DFT results

We ran r2SCAN+D3(BJ) on In₄Ga₂Te₃Se₃ (P3m1) and found that its average electron effective mass is 0.11 mₑ.